{"formula": "TiCr2", "sg": "Fd-3m, no. 227", "case": "Ru incorporated on the Cr sublattice, site fraction 1/16", "xc": "DFT (LDA)", "density of states within about 0.4 eV of the Fermi energy [states/eV per atom]": 0.716}
{"formula": "HgIn4P4S", "sg": "R3m, no. 160", "case": "Sb incorporated on the S sublattice, site fraction 1/4", "xc": "DFT-HSE06", "remark": "doubtful: a missing or small moment may come from starting with too little spin, or none", "calculated widest band gap in the vicinity of the Fermi level [eV]": 0.692, "cell spin magnetic moment [μ_B]": 0.000, "maximum site-projected spin moment [μ_B]": 0.000}
{"formula": "Sr2AuIn3", "sg": "Cm, no. 8", "case": "Tl incorporated on the In sublattice (site 3 of 3), site fraction 1/12", "xc": "DFT-PBEsol", "density of states within about 0.4 eV of the Fermi energy [states/eV per atom]": 0.473}
{"formula": "Y2CoIr2Rh", "sg": "C2/m, no. 12", "xc": "DFT-HSE06", "calculated E_g [eV]": 0.0}
{"formula": "Fe3PtPdNi3", "sg": "P4mm, no. 99", "case": "neutral Ni-on-Fe antisite (next to 4 Fe, 4 Ni and 4 Pd), 32-site supercell, all Δμ = 0 relative to the elemental phases", "xc": "DFT-r2SCAN", "formation energy [eV]": 0.2}
{"formula": "Cr3PdN", "sg": "Pm-3m, no. 221", "case": "O incorporated on the N sublattice, O doping level: 25%", "xc": "rMS-RPBEl", "remark": "not the ground state; doubtful", "density of states within about 0.4 eV of the Fermi energy [states/eV per atom]": 1.191}
{"formula": "KAuS3", "sg": "C2/c", "case": "Cs substituting for K, 1 in 6", "xc": "DFT-PBEsol", "calculated widest band gap in the vicinity of the Fermi level [eV]": 1.678, "calculated E_gap (HOMO-LUMO) [eV]": 1.678}
{"formula": "Sn2PbGe2STe4", "sg": "P1, no. 1", "xc": "mBJ", "optical absorption threshold at 10 per micron [eV]": 1.257, "589 nm reflectivity [%]": 57.77, "n at 589 nm": 4.667, "imaginary refractive index (589 nm)": 3.476, "n at 193 nm": 1.247, "imaginary refractive index (193 nm)": 1.714}